First-principles data

Within r²SCAN molecular dynamics, the recoil ejection of Br from the surface of aminated monoclinic HfO2(001), with 3.8 bridging NH2 and 3.8 bridging OH per nm², then modified (NH2 replaced by Br: 0.9 per nm²) (single recoil event of 5.912 eV, Br knocked outward at 0° to the surface normal, starting 0.19 Å below the highest atom, 1 Br-Hf bond to the substrate, 1.06 nm² supercell at 0 K) is found to have an outward z-displacement of Br at time 14.8 fs of 0.55 angstrom, an outward z-displacement of Br at time 28.3 fs of 1.03 angstrom, an outward z-displacement of Br at time 43.3 fs of 1.53 angstrom, an outward z-displacement of Br at time 58.3 fs of 2.00 angstrom, an outward z-displacement of Br at time 76.3 fs of 2.54 angstrom and an outward z-displacement of Br at time 92.8 fs of 3.01 angstrom.